First-principles data

TaAlCo2Cu2 (Imm2) was studied in PET-OMat-S (machine-learned potential) (remark: doubtful: the cell and its end members may not have kept one structure), where its alloy formation enthalpy from the F-43m parent compounds TaAlCo4 and TaAlCu4 equals 5.015 meV atom⁻¹.